Computed values

compound  space group  method  remark  B$_{0}$ [GPa]
MgTl2Te4  R-3m  rVV10  -  27
La$_{2}$Co$_{4}$AsP$_{3}$  Amm2  MACE-MPA-0 (machine-learned potential)  -  109
Hg2Zn4Se3Te3  P3m1  Stillinger-Weber (force field)  -  58
SrH2PbO2BrCl  Cm  MACE-MPA-0+D3(BJ) (machine-learned potential)  -  32
B$_{4}$PAsSb$_{2}$  Pmm2  LDA  -  129
CaB2GeO6  R-3  PET-OMat-S (machine-learned potential)  -  125
NiRu$_{2}$  P$\bar{3}$m1  SG4  -  289
LiZrRuBi  F$\bar{4}$3m  PBEsol  -  132
RuIrGa2  Fm-3m  PBEsol  -  240
LiCdP  R-3m  PBEsol  -  54
Cd$_{2}$AlIn$_{3}$O$_{8}$  R$\bar{3}$m  PBEsol  -  147
TiCuAl  P6$_{3}$/mmc  EAM (force field)  doubtful: it relaxed to a cell whose proportions differ from the given one's by over 8%  57
Hf$_{3}$S$_{3}$Se$_{2}$Te  R3  rVV10  -  35
SnGePb  P3m1  r²SCAN  -  42
ZrTaFeAl3  R3m  PET-OMat-S (machine-learned potential)  -  134
Al$_{3}$In$_{3}$P$_{4}$As$_{2}$  P3m1  PET-OMAD-S (machine-learned potential)  -  68
Ca$_{3}$Mg$_{2}$Cu$_{2}$P$_{4}$  P$\bar{3}$m1  MACE-MPA-0 (machine-learned potential)  -  68
AgIrS$_{2}$  R$\bar{3}$m  PET-OMat-S (machine-learned potential)  -  96
TiV$_{3}$CN$_{3}$  Pm$\bar{3}$m  PBEsol  -  329
Sr2IrZn  R3m  MACE-MPA-0 (machine-learned potential)  -  25
CuIn$_{4}$Sb  C2/m  PBEsol  -  49
MgWF$_{6}$  Fm$\bar{3}$m  PET-MAD-S 1.6 (machine-learned potential)  -  84
Zn$_{3}$Ag$_{5}$Al$_{4}$  Cm  SevenNet-l3i5 (machine-learned potential)  -  84
Zn3InAlSe3S3  P1  PET-OMat-S (machine-learned potential)  -  40
MgZnCdSeTe2  C2  PBEsol  -  45
Mg$_{2}$La$_{2}$Ag$_{2}$Si$_{3}$Ge  C2  SevenNet-0 (machine-learned potential)  -  76
NbSiC$_{2}$  R3m  PBEsol  -  201
CaRu$_{2}$SiP  I4mm  PBEsol  -  136
HfTi$_{2}$Ir$_{9}$  P$\bar{3}$m1  PET-OMAD-S (machine-learned potential)  -  281
SrAgTeCl  P4/nmm  PET-OMAD-S (machine-learned potential)  -  38
Ta$_{3}$AsP$_{2}$  Fdd2  GAM  -  209
IrPt2Cu  Pmmm  r²SCAN  -  266